Computed values

At the GGA-PBE level, the (011) surface of Th3CN2 [Immm] shows a surface energy per unit area of 1.28 J/m².
According to r²SCAN, Ta₆C₂N(112̄1) surface [P3̄1m, no. 162] has a surface energy per unit area of 2.79 J/m².
According to r2SCAN+rVV10, the (112) surface of Cs2YbI2Br2 [I4/mmm] (remark: may be polar) has a surface energy per unit area of 0.45 J/m².
According to r2SCAN+rVV10, Lu₃InSe₅(001) surface [P2₁/m, no. 11] has a surface energy per unit area of 0.21 J/m².
At the r²SCAN level, LaIrSi₂(100) surface [Cmcm, no. 63] shows a surface energy per unit area of 1.55 J/m².
At the r²SCAN level, BaRe₂P₂(001) surface [I4/mmm, no. 139] shows a surface energy per unit area of 0.73 J/m².
According to r²SCAN, yttrium fluoride(123̄0) surface [P6₃/m, no. 176] has a surface energy per unit area of 0.57 J/m².
According to r²SCAN, PrNiSb(0001) surface [P6₃/mmc, no. 194] (without spin polarization) has a surface energy per unit area of 1.31 J/m².
At the GGA-PBE level, Ni₂B₂O(112) surface [I4/mmm, no. 139] (without spin polarization) shows a surface energy per unit area of 1.37 J/m².
At the vdW-DF3-opt2 level, elpasolite cesium silver bismuth chloride(111) surface shows a surface energy per unit area of 0.25 J/m².
At the r2SCAN+rVV10 level, Li₄Ba₃As₄(001) surface [Immm, no. 71] shows a surface energy per unit area of 0.75 J/m².
At the r2SCAN+rVV10 level, the (110) surface of NaPt3O4 [Pm-3n] shows a surface energy per unit area of 2.02 J/m².
According to r²SCAN, La₃Tl₅(001) surface [Cmcm, no. 63] has a surface energy per unit area of 0.84 J/m².
At the GGA-PBE level, Ni₂PtBe₂(001) surface [P4/nmm, no. 129] (without spin polarization) shows a surface energy per unit area of 1.63 J/m².
At the r²SCAN level, Nb₃Sb₄Te₃(411) surface [Im3̄m, no. 229] shows a surface energy per unit area of 0.85 J/m².
According to r²SCAN, DyAcSi(102) surface [Pnma, no. 62] has a surface energy per unit area of 0.90 J/m².